Calculations on a neutral Si-on-Sn antisite (next to 1 Ge, 2 Si and 1 Sn) in Si4GeSn3 (Pmm2) (32-atom cell) with DFT-HSE06 yield an electronic DOS in a window of about ±0.4 eV centered on the Fermi energy of 0.017 states/eV per atom.
With DFT (LDA), we obtain for Cu2MnGaSe4 (I-42m, tetragonal) an electronic DOS in a window of about ±0.4 eV centered on the Fermi energy of 0.372 states/eV per atom, a DOS spin polarization near EF of 62.05 % and a maximum spin magnetic moment on a single atom of 3.793 Bohr magnetons.
With DFT-PBEsol, we obtain for neutral interstitial vanadium in W2TiVO8 (Pmm2, orthorhombic) (periodic cell with 24 atoms) an electronic DOS in a window of about ±0.4 eV centered on the Fermi energy of 0.554 states/eV per atom, a DOS spin polarization near EF of 15.90 %, a total spin magnetic moment of the cell of 4.684 Bohr magnetons and a maximum spin magnetic moment on a single atom of 1.332 Bohr magnetons.
With DFT-PBEsol, we obtain for Sr substituting for K (Sr_K) in K2LiNiF6 (Fm-3m, cubic) (substitution level 1/6) an electronic DOS in a window of about ±0.4 eV centered on the Fermi energy of 0.371 states/eV per atom, a DOS spin polarization near EF of 10.37 %, a total spin magnetic moment of the cell of 4.643 Bohr magnetons and a maximum spin magnetic moment on a single atom of 1.789 Bohr magnetons.
Calculations on La4AsTe3 (Cmmm, orthorhombic) with DFT (LDA) yield an electronic DOS in a window of about ±0.4 eV centered on the Fermi energy of 0.481 states/eV per atom.
With r2SCAN+SOC, we obtain for Mo substituting for Nb in Ta2NbCN2 (P3m1) (1 in 4) an electronic DOS in a window of about ±0.4 eV centered on the Fermi energy of 0.364 states/eV per atom.
Calculations on a neutral Se-on-S antisite (site 3 of 3) in MoVS3Se (Pmm2) (24-atom cell) with rVV10 yield an electronic DOS in a window of about ±0.4 eV centered on the Fermi energy of 0.582 states/eV per atom.
Calculations on Ga substituting for As (Ga_As) in BaTaRuAs2 (I-4m2, tetragonal) (substitution level 1/10) with r2SCAN+SOC yield an electronic DOS in a window of about ±0.4 eV centered on the Fermi energy of 0.442 states/eV per atom.
With HSE06+D3(BJ), we obtain for Sb substituting for Te (Sb_Te) in TaWS2Te2 (P-6m2, hexagonal) (substitution level 1/8) an electronic DOS in a window of about ±0.4 eV centered on the Fermi energy of 0.396 states/eV per atom.
Calculations on Mn2ZnC (P63/mmc) with DFT (LDA) yield an electronic DOS in a window of about ±0.4 eV centered on the Fermi energy of 0.788 states/eV per atom, a DOS spin polarization near EF of 16.91 % and a maximum spin magnetic moment on a single atom of 1.774 Bohr magnetons.
With r2SCAN+SOC, we obtain for Sr substituting for Ba (Sr_Ba) (site 2 of 2) in Ba3Sc2BiO9 (P-3m1, trigonal) (substitution level 1/6) an electronic DOS in a window of about ±0.4 eV centered on the Fermi energy of 0.596 states/eV per atom.
Calculations on CuAgBrCl3 (P1) with r2SCAN+D3(BJ) (remark: doubtful: a missing or small moment may come from starting with too little spin, or none) yield an electronic DOS in a window of about ±0.4 eV centered on the Fermi energy of 0.625 states/eV per atom.
Calculations on In substituting for Ge (In_Ge) in Mg2YCu2Ge2 (R-3m, rhombohedral) (substitution level 1/8) with DFT-PBEsol yield an electronic DOS in a window of about ±0.4 eV centered on the Fermi energy of 0.244 states/eV per atom.
Calculations on a neutral missing Pd atom (v_Pd) (site 1 of 4) in Sr3YPd8 (Cm, monoclinic) (periodic cell with 36 atoms) with DFT-PBEsol yield an electronic DOS in a window of about ±0.4 eV centered on the Fermi energy of 0.502 states/eV per atom.
Calculations on neutral antisite Pd on the Au sublattice (Pd_Au) in PdAu2Ag5 (Pbam, orthorhombic) (periodic cell with 32 atoms) with r2SCAN-L yield an electronic DOS in a window of about ±0.4 eV centered on the Fermi energy of 0.282 states/eV per atom.
Calculations on a neutral missing Zn atom (v_Zn) (5-fold site) in Ca3Cu3Zn8 (C2/m, monoclinic) (periodic cell with 28 atoms) with DFT (LDA) yield an electronic DOS in a window of about ±0.4 eV centered on the Fermi energy of 0.447 states/eV per atom.
Calculations on Ti2Ni (Fd-3m) with LDA (VWN) yield an electronic DOS in a window of about ±0.4 eV centered on the Fermi energy of 1.486 states/eV per atom.
With r2SCAN+D3(BJ)-ATM, we obtain for TiAgAl2 (I-4m2) an electronic DOS in a window of about ±0.4 eV centered on the Fermi energy of 0.740 states/eV per atom.
Calculations on neutral antisite Ge on the Hf sublattice (Ge_Hf) in C49 HfGe2 (periodic cell with 30 atoms) with rev-vdW-DF2 yield an electronic DOS in a window of about ±0.4 eV centered on the Fermi energy of 0.273 states/eV per atom.
Calculations on a neutral missing Mo atom (v_Mo) in Mo2C (Pnnm, orthorhombic) (periodic cell with 24 atoms) with DFT-r2SCAN (remark: doubtful: the average over energy may be far from the value at the Fermi level itself, and can even change the other way) yield an electronic DOS in a window of about ±0.4 eV centered on the Fermi energy of 0.549 states/eV per atom.
Calculations on Ca2Pd3Sn2 (R3m) with DFT-PBEsol yield an electronic DOS in a window of about ±0.4 eV centered on the Fermi energy of 0.517 states/eV per atom.
With DFT-r2SCAN, we obtain for a neutral Ru-on-Zr antisite (8-fold site) in Zr3Ru4Ga (R-3m) (32-atom cell) an electronic DOS in a window of about ±0.4 eV centered on the Fermi energy of 0.459 states/eV per atom.
With r2SCAN+D4+SOC, we obtain for Mg substituting for Ag (Mg_Ag) in Ag2CuSbSe4 (I-42m, tetragonal) (substitution level 1/8) an electronic DOS in a window of about ±0.4 eV centered on the Fermi energy of 0.282 states/eV per atom.
With DFT-HSE06, we obtain for a neutral Ir-on-Bi antisite in IrAgBi2O8 (P2/m) (24-atom cell) an electronic DOS in a window of about ±0.4 eV centered on the Fermi energy of 0.337 states/eV per atom.